Simulation summary

Calculations on ScRh4Al3 (Pmmm, orthorhombic) with r2SCAN yield an E_f of -1.1 eV per atom.
Calculations on AgCu3In3 (I4mm, tetragonal) with MACE-MPA-0 (machine-learned potential) yield an E_f of 0.1 eV per atom.
Calculations on Mn2FePtNi2 (P3m1, trigonal) with PBEsol yield an E_f of 0.0 eV per atom.
With LDA, we obtain for Ti6IrGa2 (P-62m, hexagonal) (remark: doubtful: it includes the strain energy of another functional's geometry) an E_f of -0.5 eV per atom.
With vdW-DF3-opt1, we obtain for SnV2S2Se4 (C2/m, monoclinic) (remark: doubtful: it includes the strain energy of another functional's geometry) an E_f of -0.6 eV per atom.
With revTPSS, we obtain for IrAsS (Pmn21, orthorhombic) (remark: doubtful: it includes the strain energy of another functional's geometry) an E_f of -0.5 eV per atom.
With TM, we obtain for Pb7S5Se2 (R-3m, rhombohedral) (remark: doubtful: it includes the strain energy of another functional's geometry) an E_f of -0.6 eV per atom.
With r2SCAN+SOC, we obtain for Cu2CdZrTe4 (Aem2, orthorhombic) an E_f of -0.4 eV per atom.